Simulation summary

crystal	space group	case	method	remark	isotropic ²⁷Al HFCC [MHz]	²⁷Al dipolar hyperfine coupling b (A$_{∥}$ = a$_{iso}$ + 2b) [MHz]
wurtzite AlN	P63mc	Mg on Al's site next to Ti on Al's site, charge -1, spin 1/2, about Cs symmetry, nucleus: Al with 4 N at 1.84 to 1.90 Å, 3.12 Å from the atom with the most spin, mean of 2 alike	HSE	the isotropic part lacks core polarization	7.30	0.91
alpha-Al2O3	R-3c	Ag on Al's site, charge 0, spin 1, about C3 symmetry, nucleus: Al with 6 O at 1.85 to 1.97 Å, 2.84 Å from the atom with the most spin, mean of 3 alike	r2SCAN on HSE06 geometries	the isotropic part lacks core polarization	-4.71	0.45